{"compound": "K3 S6 Sc1 Y2", "space_group": "C2/m, no. 12", "system": "T/K = 600", "method": "r2SCAN+rVV10", "lattice thermal conductivity within one 100 nm grain (a) [W/(m K)]": 2.0, "lattice thermal conductivity within one 100 nm grain (b) [W/(m K)]": 1.9, "lattice thermal conductivity within one 100 nm grain (c) [W/(m K)]": 1.2}
{"compound": "CaPdTeO6", "space_group": "P-31c", "system": "at 300 K", "method": "DFT-r2SCAN", "lattice thermal conductivity within one 100 nm grain (a) [W/(m K)]": 11, "lattice thermal conductivity within one 100 nm grain (b) [W/(m K)]": 11, "lattice thermal conductivity within one 100 nm grain (c) [W/(m K)]": 3.4}
{"compound": "Ba2LaF6", "space_group": "Immm", "system": "at 300 K", "method": "DFT-r2SCAN", "lattice thermal conductivity within one 100 nm grain (a) [W/(m K)]": 2.1, "lattice thermal conductivity within one 100 nm grain (b) [W/(m K)]": 2.0, "lattice thermal conductivity within one 100 nm grain (c) [W/(m K)]": 2.1}
{"compound": "Cu1 La1 O3", "space_group": "Ama2, no. 40", "system": "T/K = 300", "method": "DFT-r2SCAN", "lattice thermal conductivity within one 100 nm grain (a) [W/(m K)]": 7.1, "lattice thermal conductivity within one 100 nm grain (b) [W/(m K)]": 4.7, "lattice thermal conductivity within one 100 nm grain (c) [W/(m K)]": 4.3}
{"compound": "BaBe2N2", "space_group": "I4/mcm", "system": "at 600 K", "method": "DFT-r2SCAN", "lattice thermal conductivity within one 100 nm grain (a) [W/(m K)]": 8.2, "lattice thermal conductivity within one 100 nm grain (b) [W/(m K)]": 8.2, "lattice thermal conductivity within one 100 nm grain (c) [W/(m K)]": 2.1}
{"compound": "Ba4 O10 Pt1 Ti2", "space_group": "Cmce, no. 64", "system": "T/K = 600", "method": "DFT-r2SCAN", "lattice thermal conductivity within one 100 nm grain (a) [W/(m K)]": 1.4, "lattice thermal conductivity within one 100 nm grain (b) [W/(m K)]": 0.88, "lattice thermal conductivity within one 100 nm grain (c) [W/(m K)]": 1.2}
{"compound": "LaCoSeO6", "space_group": "P312", "system": "at 300 K", "method": "r2SCAN+U", "lattice thermal conductivity within one 100 nm grain (a) [W/(m K)]": 8.0, "lattice thermal conductivity within one 100 nm grain (b) [W/(m K)]": 8.0, "lattice thermal conductivity within one 100 nm grain (c) [W/(m K)]": 5.4}
{"compound": "BaSrMgAs2", "space_group": "Cmc21", "system": "at 600 K", "method": "r2SCAN+rVV10", "lattice thermal conductivity within one 100 nm grain (a) [W/(m K)]": 1.1, "lattice thermal conductivity within one 100 nm grain (b) [W/(m K)]": 0.56, "lattice thermal conductivity within one 100 nm grain (c) [W/(m K)]": 0.89}